PET-OMAD-S (machine-learned potential) gives La₅C [R3̄m] an E_form of 0.0 eV per atom. r²SCAN predicts that Na₃Sr₃P₂Sb [P6̄2m] has an E_form of -1.0 eV per atom. HSE06 predicts that NbWCN [I4₁md] has an E_form of -0.3 eV per atom. HSE06 predicts that ordered Ga₁.₅Al₀.₅NAs [P3m1] has an E_form of -0.2 eV per atom. RPA@r2SCAN gives SnSiC [Cm] an E_form of 0.5 eV per atom. LDA predicts that LaTaC₂ [R3̄m] has an E_form of -0.2 eV per atom. RPA@r2SCAN gives MgPtP [P6̄m2] an E_form of -0.6 eV per atom. r²SCAN gives TiTaPtAl₃ [Amm2] an E_form of -0.6 eV per atom. TM gives AcAgOSe [P4/nmm] an E_form of -2.1 eV per atom. AM05 predicts that MgHgZn2Se4 [P-4m2] (remark: doubtful: it includes the strain energy of another functional's geometry) has an E_form of -0.7 eV per atom. r²SCAN predicts that BeHg₂Cd₂S₅ [Imm2] has an E_form of -0.6 eV per atom. AM05 predicts that LiAgSe [F4̄3m] has an E_form of -0.6 eV per atom. r²SCAN predicts that ordered HfPtZn₀.₇₅Hg₀.₂₅ [P1̄] has an E_form of -0.8 eV per atom. OFR2 gives CaYIr₄ [F4̄3m] an E_form of -0.7 eV per atom. HSE06 predicts that ordered Ba₀.₂₅Sr₀.₇₅Si₀.₂₅Ge₀.₇₅ [Pmm2] has an E_form of -0.6 eV per atom. optB86b-vdW predicts that Zn₅OSe₄ [I4̄m2] (remark: doubtful: it includes the strain energy of another functional's geometry) has an E_form of -0.8 eV per atom. r²SCAN predicts that Mg₂LaYSc₂Pt₄ [C222] has an E_form of -1.0 eV per atom. GGA-PBEsol gives ordered Sc₀.₅Ga₀.₅N [P4mm] an E_form of -1.1 eV per atom. LDA gives Sc₆Se₃Te₂O [C2/m] (remark: doubtful: it includes the strain energy of another functional's geometry) an E_form of -1.7 eV per atom. optB88-vdW predicts that Ge₃S₃Se₂Te [P3m1] (remark: doubtful: it includes the strain energy of another functional's geometry) has an E_form of -0.2 eV per atom. GGA-PBEsol predicts that IrCu₇ [Fm3̄m] has an E_form of 0.0 eV per atom. HSE06 predicts that Ta₂MoZn [P4/mmm] has an E_form of -0.1 eV per atom. GGA-PBEsol gives Ta₄NiIr₇ [C2/m] an E_form of -0.6 eV per atom. MACE-MPA-0 (machine-learned potential) gives ZnHfO₃ [Pnma] an E_form of -2.8 eV per atom. LDA predicts that AgCuCl₆ [R3̄] has an E_form of -0.5 eV per atom. GGA-PBEsol predicts that Y₄BiAsO₄ [Cmmm] has an E_form of -2.8 eV per atom. r²SCAN predicts that CaCd₂Ga₂N₄ [Cm] has an E_form of -0.3 eV per atom. GGA-PBEsol gives SrFe₂S₄ [I4/m] an E_form of -0.9 eV per atom. SG4 gives Cs₂Na₂ZrS₃Se [P1] (remark: doubtful: it includes the strain energy of another functional's geometry) an E_form of -1.3 eV per atom. GGA-PBEsol gives Li₂ZnSnS₂Se₂ [C2] an E_form of -0.8 eV per atom. PET-OMAD-S (machine-learned potential) predicts that YTaN2 [R-3m] has an E_form of -1.6 eV per atom. N12 gives Ir4PtAl5 [P4/mmm] an E_form of -0.9 eV per atom.